Crystal & Space group & System & Method & Remark & Result \\
\hline
La$_{3}$Cu$_{2}$Zn$_{7}$ & C2/m, monoclinic & (100) surface plane, d$_{slab}$ = 8.8 Å & HSE12s & - & workfunction 3.1 eV \\
AgCuF6 & R-3 & Au substituting for Cu, 1 in 4 & HSE06 & doubtful: it includes the strain energy of another functional's geometry & substitution energy 1.3 eV \\